Simulation summary

Crystal  Space group  Case  Theory  Remark  Result
4H-CSi  P6_3mc, no. 186  Al_Si-Sc_Si complex, 4H polytype, charge -1, spin 1/2, on the hexagonal site of Si and the quasi-cubic site of Si, about Cs symmetry, nucleus: Si with 4 C at 1.85 to 1.91 Å, 3.36 Å from the atom with the most spin, mean of 2 alike  hybrid DFT (HSE06)  the isotropic part lacks core polarization  ²⁹Si Fermi contact term 1.35 MHz; ²⁹Si dipolar hyperfine coupling T (A∥ = a_iso + 2T) -0.39 MHz
O2 adsorbed on β-Si3N4(10-10) with 4.5 NH2 and 4.5 NH per nm²  -  coverage 0.76 per nm², intact  rev-vdW-DF2//r2SCAN+rVV10  not checked against measurements; at best metastable, as a reacted form is lower in r2SCAN+rVV10  energy of adsorption, negative when adsorption is favorable -0.14 eV
ZrSiO4  I41/amd  Au on Zr's site  DD-RSH-CAM  -  zero-phonon line (ZPL) for electron capture at q = -1 4.90 eV; lattice reorganization energy λ (e⁻ capture, initial q = -1) 1.37 eV; avg. phonon energy (e⁻ capture at q = -1) 85 meV; lower-bound Huang-Rhys factor for capture of an electron by the defect with charge -1 16.3; classical energy barrier to non-radiative electron capture by the defect in charge state -1 2.26 eV; emission maximum assuming radiative electron capture by a center of charge -1 3.53 eV
reaction Ru(acac)3* → Ru(acac)2* + acac* on Al-terminated RuAl(100) precovered with 1.9 CH3CH(CH2)CH3 per nm²  -  1.61 nm² cell, acac: acetylacetonate  harmonic transition-state theory on RPBE//rev-vdW-DF2  a lower path may have been missed; no saddle, and the path may rise further; may be too fast, as any rise to the separated fragments isn't counted  decadic logarithm of the forward rate coefficient in s⁻¹ at 200 °C 6.8; decadic logarithm of the forward rate coefficient in s⁻¹ at 300 °C 7.9; decadic logarithm of the forward rate coefficient in s⁻¹ at 400 °C 8.8
Ge(110), with one H on each top Ge atom  -  etch step (*Ge)(*GeH)GeF2 + F2(g) → (*GeH)GeF3 + *GeF (F2 breaking the Ge-Ge back bond; once the site has reacted with 1 HF), 1.36 nm² cell  r2SCAN+rVV10  -  ΔE_ZPE for forming the product from the separated reactants 0.06 eV
conversion of adsorbed Ru(acac)3 into adsorbed Ru(CH3C(O)CHC(CH2)O)(acac)2 plus adsorbed H on Ru(0001) covered beforehand with 15.7 Si per nm²  -  1.59 nm² cell, acac: acetylacetonate  rev-vdW-DF2  this method puts whole depositions too far uphill; the search may have missed a lower arrangement of the layer  ΔE of reaction with adsorbates at infinite separation -2.38 eV
O vacancy at the 180° domain wall on (110) in tetragonal PbTiO3  -  a and b constrained to SrTiO3 substrate values, total defect charge q = +2, defect at x, y, z = (0.5, 0.5, 0) in the non-polar parent phase cell, one per 91 Å² of wall area  HSE06 on r2SCAN+rVV10 geometries  not checked against measurements; uncorrected for its images' field, which can attract the wall  Eb to the domain wall (positive if attractive) 0.297 eV; defect energy offset between the two domains, magnitude 0.003 eV
hydroxylated α-cristobalite SiO2(101) with 4.9 single silanols per nm²  -  reaction O-WF5* + H2 → O-WHF4* + HF (co-reactant's ligand exchange; following O-H* + WF6 → O-WF5* + HF; the grafted W is bonded to one O of the surface), lateral cell area of 1.63 nm²  ωB97M-V//r2SCAN+rVV10  not checked against measurements  pre-reaction adsorption energy, negative when bound -0.09 eV; overall reaction energy, from separated reactants to separated products 1.29 eV; ΔE_rxn from the separated reactants to the adsorbed products, prior to desorption 0.78 eV; desorption energy of the gas-phase product 0.51 eV
overall reaction HfI4(g) + 2 SiH4(g) = HfSi2(s) + 2 H2(g) + 4 HI(g)  -  -  RPBE//rev-vdW-DF2  this method missed its lab check, putting depositions too far uphill  electronic energy change of the reaction, ΔE 3.37 eV; free energy of reaction, ΔGr, at 200 °C and a partial pressure of 1 bar for each gas 1.55 eV; free energy of reaction, ΔGr, at 300 °C and a partial pressure of 1 bar for each gas 1.22 eV; free energy of reaction, ΔGr, at 400 °C and a partial pressure of 1 bar for each gas 0.88 eV
amorphous InGaZnO4 with 6.9 OH/nm²  -  band of the Al-O stretch of OH bonded to Al and In (2 modes per cell) at the reacting site before the step O-H* + O-AlMe2* → (O)2AlMe* + CH4 (earlier: AlMe3 monomer binds at O-H and loses Me as CH4), A_cell = 1.2 nm²  DFT (PBEsol)  not checked against measurements; one small patch, and a learned potential made the glass; rough, from few k-points  sum of the two in-plane components of the infrared intensity per cell 110 km/mol
La/Mo-codoped ZrO2 in the antipolar Pbca phase, 6.25 cation% La and 3.12 cation% Mo  -  stress-free, Zr29La2MoO64 SQS supercell, one configuration  DFT (LDA)  not checked against measurements  pseudocubic lattice parameter, shortest axis 5.025 Å; intermediate pseudocubic lattice parameter 5.063 Å; longest pseudocubic lattice constant 5.229 Å
Al2Pt  Fm-3m, no. 225  point defect Sn_Al, chemical potentials bounded by the elemental phases or spontaneous vacancy formation, competing compounds not considered  DFT (r2SCAN)  not checked against measurements  heat of solution of bulk tin at the Pt-rich limit -0.69 eV; heat of solution of bulk tin at the Al-rich limit 0.76 eV
initially bare Al(111), then modified (added O: 3.6 per nm²)  -  recoil ejection of O from the surface, kick along the outward normal to the O atom, which has 3 O-Al bonds to the surface and is outermost, 0.83 nm² cell at 0 K, one trajectory after a recoil of 9.299 eV  r2SCAN molecular dynamics  -  potential energy change at 5.19 fs 1.18 eV; potential energy change at 11.05 fs 3.60 eV; potential energy change at 17.09 fs 5.47 eV; potential energy change at 26.59 fs 6.70 eV; potential energy change at 38.77 fs 7.51 eV; potential energy change at 51.27 fs 8.02 eV
Mo(110) with half a monolayer of O adsorbed at three-fold hollows in a (2×1) pattern  -  Cl atom (bonded to 3 Mo of the surface) of reacted ClF3 (split into Cl (on Mo) and 3 × F (on Mo)), adsorbate coverage of 0.89 per nm²  RPBE ΔSCF on r2SCAN+rVV10 geometries  not checked against measurements; other products may be lower  XPS chemical shift of Cl 2p3/2 vs. Cl bonded to 3 F in ClF3(g) (adsorbate-free surface work function added) -8.82 eV
α-quartz GeO2  P3_121, no. 152  point defect Hf_Ge, charge +1, spin 1/2, about C1 symmetry, nucleus: Ge with 4 O at 1.73 to 1.76 Å, 3.59 Å from the atom with the most spin  DD-PBE0 on HSE06 geometries  the isotropic part lacks core polarization  isotropic hyperfine coupling A_iso of the ⁷³Ge nucleus 0.99 MHz; b(⁷³Ge) (hyperfine tensor with A∥ = a + 2b) -0.05 MHz
unpassivated (010) face of β-Ga2O3  -  ordered monolayer of the thiol C18H38S (R-SH → RS* + H*, R = octadecyl, H* on a surface anion), packing density 2.91 molecules/nm², 2 per supercell  rev-vdW-DF2  -  number of tail bonds in the gauche conformation 0 per cell; average number of bonds to the surface 1.5 per molecule; avg. bond length, adsorbate S to substrate Ga 2.33 Å
alpha-GaN  -  Fe_Ga-P_N complex, charge 0, spin 5/2, about C3v symmetry, nucleus: P with 3 Ga at 2.22 Å and 1 Fe at 2.25 Å, part of the defect, 2.25 Å from the atom with the most spin  hybrid DFT (HSE06)  the isotropic part lacks core polarization  isotropic ³¹P hyperfine coupling constant 64.8 MHz; dipolar ³¹P hyperfine coupling T (A∥ = A_iso + 2T) 11.5 MHz
gaseous IrCp(C2H4)(CO)  -  name: carbonyl(cyclopentadienyl)(ethylene)iridium  G0W0@ωB97X-D3(BJ)//ωB97X-D3(BJ)  not checked against measurements  IE of occupied level 7, numbered from the top with degenerate levels merged 12.6 eV; IE of occupied level 8, numbered from the top with degenerate levels merged 13.6 eV; IE of occupied level 9, numbered from the top with degenerate levels merged 14.1 eV; IE of occupied level 10, numbered from the top with degenerate levels merged 14.6 eV; IE of occupied level 11, numbered from the top with degenerate levels merged 14.8 eV; IE of occupied level 12, numbered from the top with degenerate levels merged 15.6 eV
hexagonal La2O3  P-3m1  Ge on La's site next to interstitial H, charge +1, spin 1/2, about Cs symmetry  DD-PBE0 on HSE06 geometries  this charge is never the stable one  total germanium spin population 0.34 electrons; total hydrogen spin population 0.10 electrons; total lanthanum spin population 0.06 electrons; total oxygen spin population 0.50 electrons
W  Pm-3n, no. 223  point defect Hf_W, most favorable crystallographically distinct site  optB86b-vdW on r2SCAN geometries  not checked against measurements  solution energy of Hf relative to bulk Hf 0.07 eV
Cl* on Si-terminated PtSi(011) (b < a < c) pre-covered with 15.8 Si nm⁻²  -  lateral cell area: 1.58 nm²  r2SCAN+rVV10//rev-vdW-DF2  the same calculation in rev-vdW-DF2 missed its lab check on clean surfaces; the surface itself rearranges; the layer rearranges into a lower form than its reference; the search may have missed a lower arrangement of the layer  Ead (negative = bound) -3.78 eV; weakening of adsorption relative to the clean surface (positive if weaker) 0.22 eV
Nb2N  P-31m  Au on N's site, the lowest of the inequivalent sites  DFT (r2SCAN)  not checked against measurements  solution energy of Au relative to bulk Au and N2 8.07 eV
H2 adsorbed on hydroxylated bixbyite Y2O3(111), with 3.1 bridging OH per nm²  -  coverage 0.52 per nm², intact  RPBE-D3//r2SCAN+rVV10  not checked against measurements  energy of adsorption, negative when adsorption is favorable -0.12 eV
gas-phase reaction Ir(Me-amd)(CO)2 + SiH2Cl2 → Ir(Me-amd)(SiH2Cl)Cl(CO)2  -  Me-amd: N,N'-dimethylacetamidinate  transition-state theory with Eckart tunneling on PBE0-D3(BJ)//ωB97X-D3(BJ)  the same calculation in ωB97M-V missed its lab check on rates; may be far slower at low pressure  decadic logarithm of the reaction rate constant in cm³ per molecule per second at 100 °C in the high-pressure limit -24.8; decadic logarithm of the reaction rate constant in cm³ per molecule per second at 200 °C in the high-pressure limit -22.9; decadic logarithm of the reaction rate constant in cm³ per molecule per second at 300 °C in the high-pressure limit -21.6; decadic logarithm of the reaction rate constant in cm³ per molecule per second at 400 °C in the high-pressure limit -20.7